Computed values

[HSE06, as a correction to r²SCAN+rVV10] Zn4B6O12Se(110) slab in #217 (remark: a learned potential puts a cut that couldn't be used 0.18 J/m² lower): HSE06-calculated ionization energy (IE) = 8.49 eV, depth of the HSE06 conduction band edge below the vacuum level at the most stable surface = 2.24 eV
[HSE06, as a correction to r²SCAN+rVV10] CuIn3Sb2Te2 in P-4m2, (100) surface (remark: from the mean of two unlike faces): HSE06-calculated ionization energy (IE) = 4.94 eV, HSE06 electron affinity = 4.40 eV
[HSE06, as a correction to r²SCAN+rVV10] kesterite Cu2BeSnS4(102) slab: HSE06-calculated ionization energy (IE) = 6.02 eV, HSE06 electron affinity = 4.24 eV
[HSE06, as a correction to r²SCAN+rVV10] SrAl2Te4 in I422, (100) surface: HSE06-calculated ionization energy (IE) = 5.88 eV, depth of the HSE06 conduction band edge below the vacuum level at the most stable surface = 3.82 eV
[HSE06, as a correction to r²SCAN] lead magnesium oxide PbMgO3 in #148, (0001)-oriented surface, against: InP (remark: about 0.5 eV more on a face of like energy): HSE06-calculated ionization energy (IE) = 7.04 eV, HSE06 electron affinity = 4.64 eV
[HSE06, as a correction to r²SCAN+rVV10] cadmium beryllium sulfide Cd3BeS4 in #121, (102)-oriented surface: HSE06-calculated ionization energy (IE) = 6.72 eV, depth of the HSE06 conduction band edge below the vacuum level at the most stable surface = 3.90 eV
[HSE06, as a correction to r²SCAN+rVV10] Tl4AgBr4F(010) slab in #71 (remark: about 0.5 eV more on a face of like energy; the crystal distorts in a learned potential): HSE06-calculated ionization energy (IE) = 5.65 eV, depth of the HSE06 conduction band edge below the vacuum level at the most stable surface = 3.05 eV
[HSE06, as a correction to r²SCAN+rVV10] Cu2ZnSiTeS3(20-1) slab in #1: HSE06-calculated ionization energy (IE) = 6.00 eV, HSE06 electron affinity = 3.57 eV
[HSE06, as a correction to r²SCAN+rVV10] titanium vanadium oxide TiV2O4 in #227, (310)-oriented surface: HSE06-calculated ionization energy (IE) = 4.13 eV, HSE06 electron affinity = 2.17 eV
[HSE06, as a correction to r²SCAN+rVV10] MgC2Se2O6F6(0001) slab in #148: HSE06-calculated ionization energy (IE) = 8.41 eV, depth of the HSE06 conduction band edge below the vacuum level at the most stable surface = 2.02 eV
[HSE06, as a correction to r²SCAN+rVV10] HgAu2GeTe2Se2(001) slab in #5 (remark: about 0.5 eV more on a face of like energy): HSE06-calculated ionization energy (IE) = 5.52 eV, depth of the HSE06 conduction band edge below the vacuum level at the most stable surface = 3.96 eV
[HSE06, as a correction to r²SCAN+rVV10] CaZrGeO5(110) slab in #2: HSE06-calculated ionization energy (IE) = 8.15 eV, depth of the HSE06 conduction band edge below the vacuum level at the most stable surface = 2.45 eV
[HSE06, as a correction to r²SCAN+rVV10] wurtz-kesterite CZGS(010) slab, atoms: as cut: HSE06-calculated ionization energy (IE) = 5.18 eV, HSE06 electron affinity = 3.13 eV
[HSE06, as a correction to r²SCAN+rVV10] KSbO3 in R-3, (0001) surface: HSE06-calculated ionization energy (IE) = 4.93 eV, depth of the HSE06 conduction band edge below the vacuum level at the most stable surface = 0.25 eV
[HSE06, as a correction to r²SCAN+rVV10] skippenite (Bi2TeSe2) in R-3m, (0001) surface: HSE06-calculated ionization energy (IE) = 5.63 eV, depth of the HSE06 conduction band edge below the vacuum level at the most stable surface = 4.59 eV
[HSE06, as a correction to r²SCAN+rVV10] calcium bismuth chromium oxide Ca2BiCrO6 in #14, (100)-oriented surface (remark: about 1.2 eV less on a face of like energy): HSE06-calculated ionization energy (IE) = 5.95 eV, depth of the HSE06 conduction band edge below the vacuum level at the most stable surface = 3.63 eV
[HSE06, as a correction to r²SCAN+rVV10] magnesium zinc telluride Mg3ZnTe4 in #121, (110)-oriented surface: HSE06-calculated ionization energy (IE) = 6.19 eV, depth of the HSE06 conduction band edge below the vacuum level at the most stable surface = 3.21 eV
[HSE06, as a correction to r²SCAN+rVV10] CdGaAsS(11-20) slab in #160: HSE06-calculated ionization energy (IE) = 5.65 eV, depth of the HSE06 conduction band edge below the vacuum level at the most stable surface = 4.06 eV
[HSE06, as a correction to r²SCAN+rVV10] potassium terbium sulfide KTbS2 in #166, (10-14)-oriented surface (remark: 4f levels left out): HSE06-calculated ionization energy (IE) = 5.43 eV, HSE06 electron affinity = 2.24 eV
[HSE06, as a correction to r²SCAN+rVV10] bismuth indium selenide BiInSe in #62, (001)-oriented surface: HSE06-calculated ionization energy (IE) = 5.49 eV, depth of the HSE06 conduction band edge below the vacuum level at the most stable surface = 4.47 eV
[HSE06, as a correction to r²SCAN+rVV10] SnWO4 in Pnna, (010) surface: HSE06-calculated ionization energy (IE) = 5.40 eV, HSE06 electron affinity = 3.47 eV
[HSE06, as a correction to r²SCAN+rVV10] Ca2BeSi2O7 in P-421m, (001) surface: HSE06-calculated ionization energy (IE) = 4.03 eV, HSE06 electron affinity = -2.90 eV
[HSE06, as a correction to r²SCAN+rVV10] bismuth(III) sulfide(100) slab in #62: HSE06-calculated ionization energy (IE) = 6.00 eV, HSE06 electron affinity = 4.14 eV
[HSE06, as a correction to r²SCAN+rVV10] cadmium cyanamide(01-12) slab in #166, atoms: as cut: HSE06-calculated ionization energy (IE) = 5.56 eV, HSE06 electron affinity = 1.88 eV